{"formula": "alpha-quartz SiO2", "sg": "P3221", "case": "Y on Si's site, charge +1, spin 1, about C1 symmetry, nucleus: Si with 4 O at 1.60 to 1.66 Å, 1.66 Å from the atom with the most spin", "xc": "HSE06 hybrid DFT", "remark": "a lower, rearranged state exists; the isotropic part lacks core polarization", "²⁹Si Fermi contact term [MHz]": 18.5, "²⁹Si dipolar hyperfine coupling T (A∥ = a_iso + 2T) [MHz]": 0.64}
{"formula": "Al/Rh-terminated RhAl(110) surface with adsorbed Al(N(CH3)2)2Cl", "xc": "detailed balance with unit sticking on optB88-vdW//rev-vdW-DF2", "remark": "the same calculation in rev-vdW-DF2 missed its lab check on binding energies", "lg(k_des/s⁻¹) at T = 200 °C": -10.4, "lg(k_des/s⁻¹) at T = 300 °C": -5.2, "lg(k_des/s⁻¹) at T = 400 °C": -1.6}
{"formula": "cobalt disilicide", "sg": "Fm-3m, cubic", "case": "interstitial Ti atom (Ti_i)", "xc": "LAK + defect scattering theory", "remark": "not checked against measurements", "dilute-limit defect resistivity per at.% [μΩ cm per at.%]": 5.51}
{"formula": "(110) face of rutile TiO2 without adsorbates", "case": "etch step CH2F2(g) → CH2F (on 1 O and 1 Ti) + F (on 1 Ti) (CH2F2 breaking its C-F bond), surface unit cell of 1.15 nm²", "xc": "HSE06-D3(BJ)//r2SCAN+rVV10", "remark": "not checked against measurements; sensitive to the slab's thickness", "adsorption energy before reaction (negative if bound) [eV]": -0.65, "energy change from the separated reactants to the product [eV]": -1.85}
{"formula": "gaseous OsH(O)3(SiH3O)", "xc": "ωB97X-D3(BJ)", "remark": "a species has a lower, rearranged form", "permanent electric dipole moment (μ) [D]": 2.04}
{"formula": "lithium- and gallium-codoped wurtzite ZnO, with 4.17% and 4.17% of cation sites occupied, respectively", "case": "zero stress, single Zn44Li2Ga2O48 SQS, monodomain state", "xc": "HSE06 hybrid DFT", "remark": "the same calculation in r2SCAN+rVV10 missed its lab check", "d33 [pm/V]": 10.0, "d31 [pm/V]": -4.8, "d15 [pm/V]": -9.9, "piezoelectric strain coefficient d33,f of a laterally clamped film, along c [pm/V]": 5.49}
{"formula": "beta-Ga2O3", "sg": "C2/m", "case": "interstitial O, charge -1, spin 1/2, about Ci symmetry, nucleus: Ga with 4 O at 1.83 to 1.91 Å, 4.58 Å from the atom with the most spin, mean of 2 alike", "xc": "HSE06 hybrid DFT", "remark": "this charge is never the stable one; the isotropic part lacks core polarization", "isotropic hf interaction constant a of ⁶⁹Ga [MHz]": -5.96, "axial hyperfine coupling constant b of ⁶⁹Ga (with A∥ = a + 2b) [MHz]": 0.40}
{"formula": "a-InGaZnO (In:Ga:Zn = 2:1:2)", "case": "Ga atom (bonded to 5 O at 1.88 to 2.04 Å), pristine structure from quench run 1", "xc": "r2SCAN meta-GGA", "remark": "such values missed their lab check; a learned potential made the glass", "C_Q (e²qQ/h) of ⁷¹Ga [MHz]": 13.6, "quadrupole asymmetry parameter η": 0.42}
{"formula": "dissociative electron ionisation of an isolated AsFCl molecule into AsF⁺, atomic chlorine and 2 outgoing electrons", "xc": "B2GP-PLYP-D3(BJ)//ωB97X-D3(BJ)", "remark": "not checked against measurements", "thermodynamic threshold energy at 0 K [eV]": 12.53}
{"formula": "gaseous SOF3", "case": "name: trifluorooxosulfur", "xc": "r2SCAN-D4//ωB97X-D3(BJ)", "remark": "not checked against measurements", "vertical IE [eV]": 11.52, "adiabatic ionization potential [eV]": 8.89, "vertical EA [eV]": 2.31, "vertical electron detachment energy of the anion [eV]": 4.90}
{"formula": "the aqueous equilibrium [SbCl2(OH)(H2O)] + Cl⁻ + H⁺ ⇌ [SbCl3(H2O)] + H2O", "xc": "ωB97M-V/SMD//B3LYP-D4 with no outer waters and a literature proton hydration energy", "remark": "not checked against measurements, and ωB97M-V/SMD's mean absolute error on binding constants is 8.1 log units", "common logarithm of the reaction equilibrium constant at 25 °C": 4.2, "standard reaction Gibbs energy at 25 °C [kJ/mol]": -24.2}
{"formula": "hydroxylated α-Al2O3(0001) surface (15.3 bridging OH nm⁻²)", "case": "reaction O-H* + SiPh(OMe)3 → O-SiPh(OMe)2* + MeOH (first ligand exchange), surface cell area 1.37 nm²", "xc": "transition-state theory on r2SCAN+rVV10", "remark": "this method missed its lab check on barriers; a higher saddle may lie on the way", "log10 k (s⁻¹) for barrier crossing from the adsorbed state, 100 °C": -3.5, "log10 k (s⁻¹) for barrier crossing from the adsorbed state, 200 °C": -0.2, "log10 k (s⁻¹) for barrier crossing from the adsorbed state, 300 °C": 2.0, "log10 k (s⁻¹) for barrier crossing from the adsorbed state, 400 °C": 3.5}
{"formula": "Co(CO)(NO)* dissociation into Co(CO)* and NO* on the Co/Si-terminated CoSi(100) surface", "xc": "r2SCAN+rVV10//rev-vdW-DF2", "remark": "this method puts whole depositions too far uphill; the energy of spin polarization is rev-vdW-DF2's; the slab's lower magnetic state isn't used", "reaction energy with each species adsorbed separately [eV]": 0.64}
{"formula": "gas-phase reaction SiMe2Cl2 → SiMe2Cl + Cl", "xc": "a collision-limit estimate on r2SCAN-D4//PBE0-D3(BJ)", "remark": "not checked against measurements", "upper limit of log10 k∞ (k∞ in s⁻¹) at 200 °C": -34.3, "upper limit of log10 k∞ (k∞ in s⁻¹) at 300 °C": -25.3, "upper limit of log10 k∞ (k∞ in s⁻¹) at 400 °C": -18.9}
{"formula": "gaseous YF", "case": "name: yttrium monofluoride", "xc": "B2GP-PLYP-D3(BJ)//ωB97X-D3(BJ)", "remark": "not checked against measurements; spin-contaminated", "vertical EA [eV]": 0.13}
{"formula": "amorphous gallium-zinc oxide (5:1 Ga:Zn)", "case": "O atom (bonded to 4 Ga; 3.57 Å from the defect) at an O vacancy (charge +2; the missing O was bonded to 2 Ga and 2 Zn; nearest metals Ga at 2.2 Å, Ga at 2.4 Å, Zn at 2.5 Å, Zn at 2.7 Å and Ga at 3.0 Å)", "xc": "r2SCAN meta-GGA", "remark": "such values missed their lab check; a learned potential made the glass; includes a lasting rearrangement of the glass; the sign means little, as η is near 1", "C_Q(¹⁷O) [MHz]": -2.30, "quadrupole asymmetry parameter η": 0.98}
{"formula": "polar orthorhombic (Pca21) HfO2 with 6.25% Ce on the cation sites, the dopants filling adjacent cation planes in turn, normal to the b axis", "case": "crossing pathway (O through the cation planes, via Pbcm), uniform ferroelectric switching in a Hf30Ce2O64 supercell at zero stress", "xc": "DFT-LDA", "remark": "not checked against measurements", "ferroelectric switching barrier [meV per formula unit]": 167.8, "total energy change on polarization reversal with the dopant configuration frozen [meV per formula unit]": -0.1, "½ΔP on switching, c-axis component [μC/cm2]": 68.6}
{"formula": "SiO2 on Si0.75Ge0.25(110) strained to Si", "case": "Si dangling bond (backed by three Si, a centre of the Pb family) with added F near the interface, 1.0 Å into the Si0.75Ge0.25 from interface 1", "xc": "HISS", "remark": "one site in one model; the site was built around H, so may be tight; a lower structure may be missing; not checked against measurements", "F binding energy at fixed charge state q = 0 (free-atom reference, positive = bound) [eV]": 5.72, "fluorine binding energy referenced to the free atom (Fermi energy at the Si0.75Ge0.25 valence-band maximum, positive if favourable) [eV]": 5.72, "F binding energy E_b (free-atom reference, positive if bound, E_F at Si0.75Ge0.25 midgap) [eV]": 5.72, "BE w.r.t. free F atom (positive = bound, E_F at Si0.75Ge0.25 CB edge) [eV]": 5.53}
{"formula": "monoclinic hafnium oxide", "case": "F-Mg pair (FO–MgHf), energetically preferred configuration in each charge state", "xc": "r2SCAN meta-GGA", "remark": "not checked against measurements", "P_min (q = -1, E_F at VBM), lowest principal value of the elastic dipole tensor P_ij (P > 0 for expansion) [eV]": -3.9, "middle eigenvalue of the elastic dipole tensor, charge state -1, E_F at the valence band maximum (positive for lattice expansion) [eV]": 0.4, "highest elastic dipole principal value for the defect with charge -1, Fermi level at the top of the valence band (expansion positive) [eV]": 3.7}
{"formula": "the reaction Ru(PhEt)(chd)(g) + 14 HCOOH(g) → Ru(s) + 28 CO(g) + 23 H2(g)", "case": "PhEt: ethylbenzene, chd: 1,3-cyclohexadiene", "xc": "r2SCAN+rVV10//rev-vdW-DF2", "remark": "this method missed its lab check, putting depositions too far uphill", "ΔE_elec of reaction [eV]": 37.76, "Gibbs free energy change at 200 °C for gaseous reactants and products each at 1 bar [eV]": 7.75, "Gibbs free energy change at 300 °C for gaseous reactants and products each at 1 bar [eV]": 2.75, "Gibbs free energy change at 400 °C for gaseous reactants and products each at 1 bar [eV]": -2.29}
{"formula": "bare cubic TaN(100), distorted", "case": "C atom (bonded to O and Mo; one of 4 alike) of intact adsorbed Mo(CO)6, coverage 0.65 per nm²", "xc": "r2SCAN+rVV10", "remark": "the thin slab distorts; the surface is metastable, as it has a lower form", "C–O bond length [Å]": 1.14, "C–Mo bond length [Å]": 2.03, "Δz above the uppermost heavy atom of the adsorbate-free surface [Å]": 3.8}
{"formula": "B20-structured CoSi(001) / TiN(111) (N-terminated) coincidence interface containing interstitial H", "case": "interfacial solute density of one atom per 1.15 nm², 6:15 surface cells in coincidence at 0°, TiN side strained by 1.5% and -2.4%", "xc": "DFT (PBEsol)", "remark": "not checked against measurements; an idealized interface, with no sites tried inside the TiN; the interface was relaxed in a higher electronic state", "minimum segregation energy over all sites, referenced to an interstitial site in bulk CoSi (negative = attractive) [eV]": -0.81}
{"formula": "Cu_Ru substitutional defect at the Σ7 (321)[-111] symmetric tilt GB in RuAl (CsCl type)", "case": "one solute per 1.00 nm² of boundary area", "xc": "RPBE", "remark": "not checked against measurements", "minimum segregation energy over all sites, relative to a substitutional site in bulk RuAl (negative if bound) [eV]": -0.49}
{"formula": "AlHI adsorbed on Al-terminated γ-TiAl(110)", "xc": "optB88-vdW//rev-vdW-DF2", "remark": "the same calculation in rev-vdW-DF2 missed its lab check; some starts fell apart, so it may be short-lived", "E_form (ref. Al(s), HI(g)) [eV]": -2.15}
{"formula": "gas-phase reaction Mo(NEtMe)4 → Mo(NEtMe)3 + NEtMe", "xc": "a collision-limit estimate on ωB97M-V//PBE0-D3(BJ)", "remark": "not checked against measurements", "upper limit of log10 k∞ (k∞ in s⁻¹) at 200 °C": -8.3, "upper limit of log10 k∞ (k∞ in s⁻¹) at 300 °C": -3.0, "upper limit of log10 k∞ (k∞ in s⁻¹) at 400 °C": 0.7}
{"formula": "Si-terminated hexagonal MoSi2(10-11) with adsorbed CHCHCCH", "xc": "rev-vdW-DF2", "shortest C–Si bond length between adsorbate and surface [Å]": 1.86, "shortest C–Mo bond length between adsorbate and surface [Å]": 2.39, "r(C–H) within the adsorbate [Å]": 1.10, "longest C-C bond length in the adsorbate [Å]": 1.50}
{"formula": "conversion of NH3* + I* into NH2* + HI* on the Si-terminated IrSi(011) slab (bulk cell with b < a < c)", "xc": "optB88-vdW//rev-vdW-DF2", "remark": "the same calculation in rev-vdW-DF2 missed its lab check", "reaction barrier referenced to the separately adsorbed reactants [eV]": 1.48}
{"formula": "an O vacancy near the interface of amorphous ZrO2 on amorphous SiO2", "case": "2.7 Å into the amorphous ZrO2 from interface 1, at a site bonded to 3 Zr, Fermi level at the VBM of amorphous ZrO2, against O2 molecules", "xc": "HISS", "remark": "one site in one model; includes a wider rearrangement of the stack; not converged with the cell's size; a lower structure may be missing; not checked against measurements", "formation energy (q = +2) [eV]": -4.38}
{"formula": "rhodium", "sg": "Fm-3m, cubic", "case": "randomly distributed O interstitials, defect-to-lattice-site ratio 12.0:100", "xc": "LDA on PBEsol geometries", "g(E_F), electronic density of states per atom at the Fermi level [states/(eV atom)]": 1.3}
{"formula": "dissociation of adsorbed CH3N into adsorbed CH2N and H on Cu(111)", "xc": "harmonic transition-state theory on RPBE//rev-vdW-DF2", "decadic logarithm of the forward rate coefficient in s⁻¹ at 200 °C": 1.0, "decadic logarithm of the forward rate coefficient in s⁻¹ at 300 °C": 3.1, "decadic logarithm of the forward rate coefficient in s⁻¹ at 400 °C": 4.5, "log10(k_rev/s⁻¹) at 300 °C, per site at unit coverages": 5.1}
{"formula": "uncovered (110) face of molybdenum", "case": "S atom (bonded to 4 Mo of the surface) of reacted COS (split into CO (on Mo) and S (on Mo)), adsorbate coverage of 0.89 per nm²", "xc": "r2SCAN on r2SCAN+rVV10 geometries", "remark": "other products may be lower", "initial-state Bader charge of S (no core hole) [e]": -0.88, "Q_Bader of S (final state, incl. core-hole charge) [e]": -0.66, "gain in QTAIM electron population of the adsorbate due to the core hole (exaggerates the charge transfer)": 0.80}
{"formula": "short-circuited TiB2(0001)/Hf0.5Zr0.5O2(001)/TiB2(0001) capacitor with a polar Pca2_1 film and Ti-terminated electrodes", "case": "8-cation-plane slab with ordered cations, TiB2 in the AlB2 structure epitaxially strained to the slab, atomically abrupt contacts, no domain walls, zero of polarization at cubic fluorite", "xc": "RPBE on r2SCAN+rVV10 geometries", "remark": "the same calculation in HSE06 missed its lab check; a band edge is near the Fermi level in r2SCAN+rVV10, so carriers may spill into the film", "electron Schottky barrier height with polarization pointing away from the interface [eV]": 0.71, "Schottky barrier for electrons Φ_Bn (P toward the contact) [eV]": 0.17, "hole injection barrier at the electrode from which the polarization points away [eV]": 3.43, "Schottky barrier for holes Φ_Bp (P toward the contact) [eV]": 3.97}